DFT results

formula & space group & system & theory & remark & ionization energy [eV] & observed \\
\hline
orthorhombic beryllium zinc telluride BeZn$_2$Te$_3$ & Imm2, #44 & (1 0 0)-oriented surface, 4.2 Å film & r²SCAN & - & 5.69 & - \\
ScI3 & - & Lu substituting for Sc in a sheet, 1 in 8 & r²SCAN+D3(BJ)-ATM & - & 6.56 & - \\
Cd2SeTe & I-42d & (110) surface, 6.7 Å film & BLYP & - & 5.26 & - \\
silver indium selenide AgInSe$_2$ & - & film with its surfaces parallel to the (11$\bar{2}$0) planes, about 9 Å thick (on the ordered crystal's own axes), with Te for the outermost Se & HISS & - & 6.08 & - \\
hexagonal ordered Sn$_{0.5}$Ge$_{0.5}$ & P6$_3$/mmc, #194 & (10$\bar{1}$0)-oriented surface, 11.2 Å film, hydrogen-capped & HSE & - & 4.69 & - \\
tetragonal Cs$_2$PbCl$_2$Br$_2$ & I4/mmm, #139 & (1 0 0)-oriented surface, 14.0 Å film & vdW-DF3-opt1 & - & 5.48 & - \\
cubic lithium oxide LiO$_2$ & Pa$\bar{3}$, #205 & (0 0 1)-oriented surface, 9.6 Å film & HISS & - & 6.62 & - \\
rhombohedral barium tin oxide BaSnO$_3$ & R$\bar{3}$, #148 & (11$\bar{2}$0)-oriented surface, 5.7 Å film & r²SCAN+D3(BJ) & - & 5.64 & BaSnO3 (Pm-3m): ionisation energy 7.01 eV \\
monoclinic ordered Ga$_{0.2}$Al$_{0.8}$P$_{0.4}$Sb$_{0.6}$ & Cm, #8 & (0 1 0)-oriented surface, 8.3 Å film & rev-vdW-DF2 & - & 5.22 & - \\
LuScS$_2$Br$_2$ & - & neutral Lu$_{Sc}$ in a sheet, 36-atom cell & HISS & - & 7.87 & - \\
triclinic potassium bromide KBr$_3$ & P$\bar{1}$, #2 & (0 0 1)-oriented surface, 21.0 Å film & r²SCAN & - & 6.45 & - \\
LaHBr2 & P63/mmc & sheet, 1 layer & HSE06+D3 & - & 7.87 & - \\
tetragonal cesium thallium vanadium selenide Cs$_2$TlVSe$_4$ & I$\bar{4}$2m, #121 & (1 0 0)-oriented surface, 12.7 Å film & optPBE-vdW & - & 5.30 & - \\
orthorhombic vanadium bismuth oxide VBiO$_3$ & Pnma, #62 & (1 0 0)-oriented surface, 11.2 Å film & r²SCAN+rVV10 & - & 3.91 & - \\
tetragonal titanium niobium oxide TiNbO$_4$ & I4$_1$md, #109 & (1 1 0)-oriented surface, 9.4 Å film & DFT-LDA & - & 5.11 & - \\
GaTaO4 & C2/m & (110) surface, 10.8 Å film & WC & - & 7.01 & - \\
BaCaAsF & - & film with its surfaces parallel to the (101) planes, about 8 Å thick (on the ordered crystal's own axes), with Cd for the outermost Ca & r²SCAN & - & 4.11 & - \\
BiSeBr & - & freestanding sheet & HSE & doubtful & 6.74 & - \\
monoclinic lithium niobium oxide Li$_2$NbO$_3$ & C2/m, #12 & (0 1 0)-oriented surface, 8.8 Å film & r²SCAN+D3(BJ)-ATM & - & 4.27 & - \\
monoclinic francium copper arsenide FrCuAs & C2/m, #12 & (0 1 0)-oriented surface, 8.3 Å film & GGA-PBEsol & - & 3.80 & - \\
YBiO4 & C2/c & (010) surface, 16.6 Å film & HSE & - & 8.23 & - \\
rhodium bromide RhBr$_3$ & - & freestanding sheet & r²SCAN & - & 6.45 & - \\
MnS2 & - & Fe substituting for Mn in a sheet, 25% Fe & HSEsol & doubtful: the cells may be in different spin or electronic states, so their differences needn't come from the stated change & 5.99 & - \\
orthorhombic Cu$_2$GeS$_2$Se & Imm2, #44 & (0 1 0)-oriented surface, 11.2 Å film & HSE & - & 5.21 & - \\